Calculated properties

r²SCAN+SOC predicts that holes in Na<sub>3</sub>O<sub>3</sub>SV (R3c) (remark: The holes are so heavy that they may hop rather than move in bands, which the calculation assumes) has a Seebeck coefficient at 900 K (doping 1e+18 per cm³) of 852 μV/K, a Seebeck coefficient at 900 K (doping 1e+19 per cm³) of 654 μV/K, a Seebeck coefficient at 900 K (doping 1e+20 per cm³) of 455 μV/K and a Seebeck coefficient at 900 K (doping 1e+21 per cm³) of 256 μV/K. r²SCAN+SOC predicts that electrons in BaH<sub>4</sub>Mg (Cmcm) has a Seebeck coefficient at 600 K (doping 1e+18 per cm³) of -636 μV/K, a Seebeck coefficient at 600 K (doping 1e+19 per cm³) of -439 μV/K, a Seebeck coefficient at 600 K (doping 1e+20 per cm³) of -250 μV/K and a Seebeck coefficient at 600 K (doping 1e+21 per cm³) of -107 μV/K. DFT (r2SCAN) gives Hf<sub>5</sub>Si<sub>3</sub> (P6<sub>3</sub>/mcm) (remark: without LO-TO splitting) a top optical phonon of 376 cm⁻¹. DFT (r2SCAN) gives lithium orthoniobate (Pmn2<sub>1</sub>) a rms displacement at 298 K (Li, a) of 0.107 Å, a rms displacement at 298 K (Li, b) of 0.111 Å, a rms displacement at 298 K (Li, c) of 0.116 Å, a rms displacement at 298 K (Nb, a) of 0.074 Å, a rms displacement at 298 K (Nb, b) of 0.078 Å and a rms displacement at 298 K (Nb, c) of 0.092 Å. DFT (r2SCAN) predicts that AgF<sub>6</sub>Mg (P-1) (at 300 K) has a lattice thermal conductivity within one 100 nm grain (a) of 4.2 W/(m K), a lattice thermal conductivity within one 100 nm grain (b) of 4.2 W/(m K) and a lattice thermal conductivity within one 100 nm grain (c) of 5.4 W/(m K). r²SCAN+rVV10 and r²SCAN predicts that Sr3P4 (Fdd2) has an elastic constant (C11) of 86.4 GPa, an elastic constant (C12) of 29.3 GPa, an elastic constant (C13) of 24.0 GPa, an elastic constant (C22) of 82.5 GPa, an elastic constant (C23) of 31.3 GPa and an elastic constant (C33) of 94.4 GPa. DFT (r2SCAN) gives CGa<sub>6</sub>Nb<sub>10</sub> (P-31m) a vibrational free energy (50 K) of 38 meV/atom, a vibrational free energy (100 K) of 35 meV/atom, a vibrational free energy (200 K) of 20 meV/atom, a vibrational free energy (298 K) of -5 meV/atom, a vibrational free energy (600 K) of -125 meV/atom and a vibrational free energy (1000 K) of -343 meV/atom. r²SCAN+rVV10 and PBEsol+U gives BiBrMnSe<sub>2</sub> (Pnma) an electronic permittivity of 10.2, an ionic permittivity of 16.3, a refractive index of 3.19, a birefringence of 0.454, a reflectance below the gap of 0.273 and an electronic polarisability of 22.9 Å³ per formula unit. HSE06+SOC gives electrons in BaMg<sub>3</sub>N<sub>4</sub>Ti (Cm) a highest power factor over relaxation time (300 K) of 17 ×10¹⁰ W/(m K² s), a highest power factor over relaxation time (600 K) of 42 ×10¹⁰ W/(m K² s) and a highest power factor over relaxation time (900 K) of 60 ×10¹⁰ W/(m K² s). r²SCAN+U predicts that Ni<sub>2</sub>O<sub>4</sub>Sr (P2<sub>1</sub>/m) (at 600 K) has a median free path (heat carriers) of 6.7 nm, a median speed (heat carriers) of 2.9 km/s and a median lifetime (heat carriers) of 2.2 ps. DFT (r2SCAN) gives Ti(PO4)F (C2/c) (at 600 K) a median speed (heat carriers along the best direction) of 3.3 km/s and a median lifetime (heat carriers along the best direction) of 2.0 ps. hybrid DFT (HSE06) gives strontium orthoborate (R-3c) an electronic permittivity of 2.85, a refractive index of 1.69, a birefringence of 0.114, a reflectance below the gap of 0.065 and an electronic polarisability of 13.5 Å³ per formula unit.